Calculated properties

Formula  Case  Method  Remark  Result
hydrogen interstitial (H_i) in amorphous InGaZnO4  E_F − E_CBM = 0, Δμ = 0 with respect to ½H2  DD-PBE0  a learned potential made the glass; not checked against measurements  standard deviation over sites of the formation energy (charge +1) 0.25 eV; standard deviation over sites of the formation energy (charge -1, counting only the hydride at -1) 0.32 eV
monoclinic-phase HfO2(-111) without adsorbates  one impact of a neutral 25 eV Ar atom, incident along the normal, aimed at a point 0.1 Å from the highest atom, which is O, on a line that passes 0.10 Å from O at the top and 1.82 Å from Hf 0.9 Å below the top, slab at 0 K, depths below the host's highest atom, negative above it  r²SCAN molecular dynamics  one trajectory, not a mean  kinetic energy of the projectile (at 1.2 fs) 25.00 eV; kinetic energy of the projectile (at 7.1 fs) 24.84 eV; kinetic energy of the projectile (at 13.1 fs) 23.08 eV; kinetic energy of the projectile (at 19.7 fs) 13.70 eV; kinetic energy of the projectile (at 21.3 fs) 10.62 eV; kinetic energy of the projectile (at 35.2 fs) 0.82 eV